transition-state theory on HSE06-D3(BJ)//r²SCAN+rVV10 run on a-SiO₂ (4.1 OH/nm²) bearing O-WF₅* from O-H* + WF₆ → O-WF₅* + HF, reaction WF5* + H2 → WHF4* + HF, 1.45 nm² slab cell, gas phase at 10 Pa (remark: not checked against measurements; one patch of a glass that a learned potential made; the reference surface relaxed to a lower form; the slab has a lower form) finished: log10 of the net rate per site in s⁻¹, ignoring competing reactions (150 °C) = -17.6, log10 of the net rate per site in s⁻¹, ignoring competing reactions (250 °C) = -13.8, log10 of the net rate per site in s⁻¹, ignoring competing reactions (350 °C) = -11.3, log10 of the net rate per site in s⁻¹, ignoring competing reactions (450 °C) = -9.4
transition-state theory on r²SCAN+rVV10 run on β-Si₃N₄(0001) with 6.0 OH/nm² and 6.0 NH/nm², reaction Ru(tmm)(CO)3 → Ru(tmm)(CO)2* + CO (Ru(tmm)(CO)3 = tricarbonyl(trimethylenemethane)ruthenium) at a full inhibitor layer of (dimethylamino)trimethylsilane (bound by SiMe3(NMe2) + H* → SiC3H9* + C2H7N; 2.0 per nm²), less one molecule per cell,, 1.50 nm² slab cell, gas phase at 10 Pa (remark: not checked against measurements; an unconfirmed saddle; the slab has a lower form; with estimated vibrations) finished: log10 of the net rate per site in s⁻¹, ignoring competing reactions (150 °C) = -12.8, log10 of the net rate per site in s⁻¹, ignoring competing reactions (250 °C) = -10.4, log10 of the net rate per site in s⁻¹, ignoring competing reactions (350 °C) = -8.7